Calculations on Mg at the Cu Σ11 (332) symmetric tilt GB with [1-10] tilt axis (fcc) (on the Cu site under the strongest compression, 1 solute/1.20 nm²) with DFT-r2SCAN (remark: this method missed its lab check) yield an energy of the segregated solute minus that of the solute on a substitutional site in bulk Cu of 0.00 eV.